Computed values

Within GW (G0W0@PBE), Sc2O3 (scandium oxide) in Pbca is found to have a calculated band gap of 6.05 eV. In experiments on Sc2O3 (cubic, Ia-3), the band gap is 6.0 eV.
Within DFT (PBEsol), Pt2Hf2S3Se5 in P3m1 (+2% uniaxial strain along [1-100]) is found to have a calculated band gap of 0.24 eV.
SrAl2SnO6 (strontium aluminum tin oxide) in P-3m1 was studied in HSE06+D3, where its calculated band gap equals 2.87 eV.
Within M08-HX, NaBaLaBr6 (sodium barium lanthanum bromide) in P3 (-1% biaxial strain in the (0001) plane) is found to have a calculated band gap of 7.29 eV.